DFT results

Within evGW0@r2SCAN, Sr₃Ga₂O₆ (No. 139) is found to have a calculated smallest direct gap of 3.945 eV.